Computed values

Ag5 La4 Sr1, (110)-oriented film, approx. thickness 8 Å, Cd instead of the outermost Ag
functional: DFT-PBEsol
average distance from each atom to its closest neighbor: 3.229 Å
vertical distance between the top and bottom atoms: 5.843 Å
substituent–host nearest-neighbor distance in the film: 3.224 Å

cubic Al1 Co1 Rh1 Zn1(1 1 0) surface (F-43m), 10.3 Å thick film
functional: DFT-r2SCAN
average distance from each atom to its closest neighbor: 2.486 Å
distance between the top and bottom atomic planes of the slab: 8.474 Å
closest atom–atom distance: 2.441 Å

monoclinic Fe1 O6 Sr2 Ta1(0 1 0) surface (P2₁/c), 5.6 Å thick film
functional: DFT-HSE06
remark: not the ground state
average distance from each atom to its closest neighbor: 1.984 Å
distance between the top and bottom atomic planes of the slab: 4.738 Å
closest atom–atom distance: 1.800 Å

tetragonal Cr1 Fe1 V1(1 0 0) surface (P4/nmm), 5.7 Å thick film
functional: DFT-PBEsol
remark: doubtful
average distance from each atom to its closest neighbor: 2.343 Å
distance between the top and bottom atomic planes of the slab: 4.282 Å
closest atom–atom distance: 2.305 Å

monoclinic Ba1 P1 Zn1(1 0 0) surface (C2/m), 11.4 Å thick film
functional: DFT-r2SCAN
average distance from each atom to its closest neighbor: 2.646 Å
distance between the top and bottom atomic planes of the slab: 9.200 Å
closest atom–atom distance: 2.322 Å

tetragonal Pd3 W1(1 0 0) surface (I4/mmm), 3.8 Å thick film
functional: DFT-r2SCAN
average distance from each atom to its closest neighbor: 2.577 Å
distance between the top and bottom atomic planes of the slab: 2.804 Å
closest atom–atom distance: 2.533 Å

cubic Ga1 Sc3(1 1 1) surface (Pm-3m), 10.0 Å thick film
functional: DFT-r2SCAN
average distance from each atom to its closest neighbor: 2.991 Å
distance between the top and bottom atomic planes of the slab: 7.709 Å
closest atom–atom distance: 2.924 Å

monoclinic Ge4 Hf1 Ti1(1 1 0) surface (C2/m), 5.9 Å thick film
functional: DFT-PBEsol
average distance from each atom to its closest neighbor: 2.532 Å
distance between the top and bottom atomic planes of the slab: 4.441 Å
closest atom–atom distance: 2.475 Å

trigonal In2 N3 Sc1(11-20) surface (P3m1), 3.5 Å thick film
functional: DFT-r2SCAN
average distance from each atom to its closest neighbor: 2.007 Å
distance between the top and bottom atomic planes of the slab: 2.105 Å
closest atom–atom distance: 1.955 Å

orthorhombic Ga2 Ir1 O6(1 0 0) surface (Pnnm), 9.0 Å thick film
functional: DFT-r2SCAN
average distance from each atom to its closest neighbor: 1.892 Å
distance between the top and bottom atomic planes of the slab: 8.680 Å
closest atom–atom distance: 1.831 Å

rhombohedral Cr1 Ta12(10-11) surface (R-3m), 13.8 Å thick film
functional: DFT-r2SCAN
average distance from each atom to its closest neighbor: 2.682 Å
distance between the top and bottom atomic planes of the slab: 13.02 Å
closest atom–atom distance: 2.520 Å

hexagonal Cd2 Th1(11-20) surface (P6/mmm), 12.5 Å thick film
functional: DFT-r2SCAN
average distance from each atom to its closest neighbor: 3.064 Å
distance between the top and bottom atomic planes of the slab: 10.52 Å
closest atom–atom distance: 2.827 Å

tetragonal Al5 Co4 Ta1(1 0 1) surface (P4/mmm), 11.1 Å thick film
functional: DFT-r2SCAN
average distance from each atom to its closest neighbor: 2.423 Å
distance between the top and bottom atomic planes of the slab: 10.33 Å
closest atom–atom distance: 2.310 Å

tetragonal C1 N4 Sc5(1 1 0) surface (I4/m), 10.1 Å thick film
functional: DFT-r2SCAN
average distance from each atom to its closest neighbor: 2.136 Å
distance between the top and bottom atomic planes of the slab: 9.045 Å
closest atom–atom distance: 2.043 Å

orthorhombic Cu1 La1 Ni1 Y1(0 1 0) surface (Amm2), 7.5 Å thick film
functional: DFT-r2SCAN
average distance from each atom to its closest neighbor: 2.684 Å
distance between the top and bottom atomic planes of the slab: 5.751 Å
closest atom–atom distance: 2.527 Å

tetragonal Nb1 Rh8(1 0 0) surface (I4/mmm), 8.1 Å thick film
functional: DFT-r2SCAN
average distance from each atom to its closest neighbor: 2.603 Å
distance between the top and bottom atomic planes of the slab: 6.616 Å
closest atom–atom distance: 2.575 Å

Ag1 Mg2 Y1, (110)-oriented film, approx. thickness 7 Å, In instead of the outermost Mg
functional: DFT-PBEsol
average distance from each atom to its closest neighbor: 2.930 Å
vertical distance between the top and bottom atoms: 5.638 Å
substituent–host nearest-neighbor distance in the film: 3.000 Å

Ni2 Pt7, (11-20)-oriented film, around 7 Å thick, {211} surface in the parent cubic setting, substitutional Au on the outermost Pt sites
functional: DFT-PBEsol
average distance from each atom to its closest neighbor: 2.602 Å
vertical distance between the top and bottom atoms: 6.368 Å
substituent–host nearest-neighbor distance in the film: 2.680 Å

monoclinic Al1 As5 B2 Ga2(0 1 0) surface (Cm), 7.4 Å thick film
functional: DFT-HSE06
average distance from each atom to its closest neighbor: 2.203 Å
distance between the top and bottom atomic planes of the slab: 6.684 Å
closest atom–atom distance: 2.029 Å

Cu1 Rh3 Zn2, (010)-oriented film, around 13 Å thick, {110} surface in the parent cubic setting, substitutional Au on the outermost Cu sites
functional: DFT-PBEsol
average distance from each atom to its closest neighbor: 2.564 Å
vertical distance between the top and bottom atoms: 11.24 Å
substituent–host nearest-neighbor distance in the film: 2.667 Å

monoclinic Ba1 In1 Pd1(0 0 1) surface (C2/m), 11.4 Å thick film
functional: DFT-r2SCAN
average distance from each atom to its closest neighbor: 2.801 Å
distance between the top and bottom atomic planes of the slab: 9.555 Å
closest atom–atom distance: 2.702 Å

tetragonal Ag2 As1 Na1 O4(1 0 0) surface (I-42m), 9.9 Å thick film
functional: DFT-HSE06
average distance from each atom to its closest neighbor: 1.897 Å
distance between the top and bottom atomic planes of the slab: 9.097 Å
closest atom–atom distance: 1.667 Å

hexagonal Ba1 Bi1 K1(10-10) surface (P6₃/mmc), 10.5 Å thick film
functional: DFT-r2SCAN
average distance from each atom to its closest neighbor: 3.424 Å
distance between the top and bottom atomic planes of the slab: 8.931 Å
closest atom–atom distance: 3.365 Å

orthorhombic O1 Si1 Ti3(1 1 0) surface (Cmcm), 11.9 Å thick film
functional: DFT-r2SCAN
average distance from each atom to its closest neighbor: 2.154 Å
distance between the top and bottom atomic planes of the slab: 11.02 Å
closest atom–atom distance: 1.995 Å

tetragonal Fe2 Pr1 Si2(1 0 1) surface (I4/mmm), 3.6 Å thick film
functional: DFT-PBEsol
average distance from each atom to its closest neighbor: 2.094 Å
distance between the top and bottom atomic planes of the slab: 2.878 Å
closest atom–atom distance: 2.053 Å

rhombohedral Co1 Fe1 Ni3(11-20) surface (R3m), 7.4 Å thick film
functional: DFT-PBEsol
average distance from each atom to its closest neighbor: 2.368 Å
distance between the top and bottom atomic planes of the slab: 6.119 Å
closest atom–atom distance: 2.322 Å

Mn3Fe2Co (Cmm2), (010) surface, 3.9 Å film
functional: DFT-PBEsol
remark: doubtful
average distance from each atom to its closest neighbor: 2.308 Å
distance between the top and bottom atomic planes of the slab: 2.200 Å
closest atom–atom distance: 2.091 Å

SrS2O6 (R3), sheet, 3 layers
functional: HSE06+D3
average distance from each atom to its closest neighbor: 1.562 Å
vertical distance between the top and bottom atoms: 14.37 Å
average interlayer spacing: 5.762 Å

rhombohedral Ga1 In7 Se8 (R3m), atomically thin sheet, layer count 1
functional: HSE06+D3
average distance from each atom to its closest neighbor: 2.594 Å
vertical distance between the top and bottom atoms: 5.423 Å
lattice parameter a: 7.981 Å

Fe4CoGa (P4/mmm), (101) surface, 10.8 Å film
functional: DFT-r2SCAN
average distance from each atom to its closest neighbor: 2.444 Å
distance between the top and bottom atomic planes of the slab: 9.987 Å
closest atom–atom distance: 2.379 Å

tetragonal Al4 Mn1 Pd3(1 1 0) surface (P4/mmm), 6.3 Å thick film
functional: DFT-PBEsol
average distance from each atom to its closest neighbor: 2.569 Å
distance between the top and bottom atomic planes of the slab: 4.493 Å
closest atom–atom distance: 2.504 Å

cubic Bi1 In1 Rh1(1 1 0) surface (F-43m), 16.0 Å thick film
functional: DFT-r2SCAN
average distance from each atom to its closest neighbor: 2.761 Å
distance between the top and bottom atomic planes of the slab: 14.01 Å
closest atom–atom distance: 2.647 Å